[PBEsol] Al₂GaIn₃Se₄Te₂, sheet, uniaxial ε = +1.5% along the shortest lattice translation: average electron effective mass = 0.21 m0
[MACE-MPA-0+D3(BJ) (machine-learned potential)] Ba₂SnTi₃O₉ (barium tin titanium oxide) (space group P4/mmm) (remark: without LO-TO splitting): highest phonon wavenumber at q = 0 (without LO–TO splitting) = 695 cm^-1